Simulation summary

Task: estimate the DD-r2SCAN result for Si on Al's site next to a vacancy of Al in wurtzite AlN (P63mc) (net spin 3 μB at charge +1 and 2 μB at charge 0) (remark: the spin is unsure; such barriers missed their lab check, and real ones can be far lower).
Answer: Marcus hole-capture barrier, q = 0 0.50 eV

Q: What does HISS give for B on Si's site in Si2N2O (Cmc21) (net spin 1 μB at charge 0 and 0 μB at charge -1) (remark: such barriers missed their lab check, and real ones can be far lower)?
A: The Marcus hole-capture barrier, q = -1 is 0.03 eV.

Q: What does HISS give for the ($\mathrm{N_{Si}}$ + $\mathrm{C_{i}}$) complex in Si-I (net magnetization 0 μB (q = +1), 1 μB (q = 0)) (remark: other motions may carry the capture; the carrier changes its orbital on the way; such barriers missed their lab check, and real ones can be far lower)?
A: The Marcus electron-capture barrier, q = +1 is 0.32 eV.

Task: estimate the r2SCAN result for the ($\mathrm{C_{O}}$ + $\mathrm{H_{i}}$) complex in HfZrO$_4$ (Pc, no. 7) (O site, 2 Hf + 1 Zr neighbours at a mean 2.11 Å, net moment 1 μB at charge 0 and 0 μB at charge -1, metastable form at charge -1) (remark: one charge is never the lowest (negative U); the host also self-traps holes; such barriers missed their lab check, and real ones can be far lower).
Answer: Marcus hole-capture barrier, q = -1 0.26 eV

Task: estimate the DD-r2SCAN result for the ($\mathrm{Ca_{Ga}}$ + $\mathrm{V_{Ga}}$) complex in monoclinic Ga$_2$O$_3$ (4-fold O-coordinated Ga site (mean distance 1.84 Å) and 6-fold O-coordinated Ga site (mean distance 2.00 Å), total magnetic moment 1 μB for q = -1 and 0 μB for q = -2) (remark: one charge is never the lowest (negative U); the carrier changes its orbital on the way; the host also self-traps holes; such barriers missed their lab check, and real ones can be far lower).
Answer: Marcus hole-capture barrier, q = -2 0.29 eV

Task: estimate the HISS result for S on As's site next to a vacancy of As in zinc-blende GaAs (F-43m) (net spin 0 μB at charge +2 and 1 μB at charge +1) (remark: one charge is never the lowest (negative U); the pair isn't bound at some charges; one vibration describes it poorly; such barriers missed their lab check, and real ones can be far lower).
Answer: Marcus electron-capture barrier, q = +2 0.05 eV, classical activation energy for hole capture at charge +1, from the CC diagram 0.08 eV and Marcus hole-capture barrier, q = +1 0.02 eV

Task: estimate the HSE06 result for a defect pair of vanadium substituting for silicon and a vacancy on the silicon sublattice in 4H-SiC (P6$_3$mc, no. 186) (at the h site of Si and the k site of Si, spin moment 2 μB in charge state -1 and 1 μB in charge state -2) (remark: the spin is unsure; such barriers missed their lab check, and real ones can be far lower).
Answer: Marcus electron-capture barrier, q = -1 0.13 eV and Marcus hole-capture barrier, q = -2 2.44 eV

Q: What does HSE06 give for the ($\mathrm{Al_{Hf}}$ + $\mathrm{V_{O}}$) complex in monoclinic HfO$_2$ (P2$_1$/c, no. 14) (3-coordinate O site, mean O–Hf bond length 2.08 Å, spin-only moments 1 μB (charge +2) and 0 μB (charge +1), charge +1 in a higher-lying local minimum) (remark: from an extrapolated curve; such barriers missed their lab check, and real ones can be far lower)?
A: The Marcus electron-capture barrier, q = +2 is 2.35 eV.

Task: estimate the HISS result for the ($\mathrm{S_{N}}$ + $\mathrm{V_{Ga}}$) complex in wurtzite GaN (P6$_3$mc, no. 186) (net magnetization 2 μB (q = 0), 1 μB (q = -1)) (remark: such barriers missed their lab check, and real ones can be far lower).
Answer: Marcus electron-capture barrier, q = 0 0.70 eV and Marcus hole-capture barrier, q = -1 0.56 eV

Q: What does HSE06 give for the ($\mathrm{P_{Ge}}$ + $\mathrm{V_{Ge}}$) complex in diamond-cubic Ge (net magnetization 1 μB (q = 0), 0 μB (q = -1)) (remark: the spin is unsure; other motions may carry the capture; depends on the cell's size; such barriers missed their lab check, and real ones can be far lower)?
A: The Marcus electron-capture barrier, q = 0 is 0.57 eV.

Task: estimate the DD-r2SCAN result for As on O's site in monoclinic ZrO2 (P21/c) (on the O site with 3 Zr neighbours at a mean 2.09 Å, net spin 0 μB at charge +1 and 1 μB at charge 0, in a metastable form at charge +1) (remark: it has rearranged away from the named sites; a lower electronic state was found; one charge is never the lowest (negative U); the carrier changes its orbital on the way; such barriers missed their lab check, and real ones can be far lower).
Answer: Marcus electron-capture barrier, q = +1 0.01 eV

Q: What does r2SCAN give for a $\mathrm{Fe_{Ti}}$ center in anatase TiO$_2$ (I4$_1$/amd, no. 141) (net magnetization 3 μB (q = +1), 4 μB (q = 0)) (remark: the same atoms are lower as another defect; such barriers missed their lab check, and real ones can be far lower)?
A: The Marcus electron-capture barrier, q = +1 is 0.16 eV.

Q: What does HSE06 give for interstitial Fe in α-Al2O3 (R-3c) (net spin 0 μB at charge +2 and 1 μB at charge +1, in a metastable form at charge +1) (remark: the spin is unsure; a lower electronic state was found; such barriers missed their lab check, and real ones can be far lower)?
A: The Marcus electron-capture barrier, q = +2 is 0.35 eV, the classical activation energy for hole capture at charge +1, from the CC diagram is 2.04 eV and the Marcus hole-capture barrier, q = +1 is 1.71 eV.

Task: estimate the DD-r2SCAN result for the ($\mathrm{C_{Si}}$ + $\mathrm{H_{i}}$) complex in low quartz (SiO$_2$) (M$_{tot}$ = 1 μ_B at q = 0, M$_{tot}$ = 0 μ_B at q = -1, metastable state at q = 0) (remark: one charge is never the lowest (negative U); the carrier moves to other atoms on the way, and a lower barrier may exist; such barriers missed their lab check, and real ones can be far lower).
Answer: Marcus hole-capture barrier, q = -1 1.07 eV